Simulation summary

Compound & System & Functional & Remark & Result \\
\hline
bare diamond(100), with symmetric dimers (2×1) & recoil ejection of C from the surface, θ = 0° kick along the outward normal to the uppermost atom (C, 3 C-C bonds), 1.01 nm² cell, 0 K & r2SCAN molecular dynamics & this method missed its lab check on differences between elements' cohesive energies & min. recoil energy required for ejection 12.7 eV \\
initially bare Al(111), then modified (added F: 7.3 per nm²) & recoil ejection of AlF from the surface, kick along the outward normal to the group AlF as a whole, which has 3 Al-F bonds to the surface and whose Al lies 1.58 Å below the highest atom, 0.83 nm² cell at 0 K & r2SCAN molecular dynamics & this method missed its lab check on differences between elements' cohesive energies; the threshold for a recoil of one of its atoms alone could be quite different & min. recoil energy required for ejection 9.19 eV; recoil threshold energy normalised by the frozen-atom removal energy 1.34 \\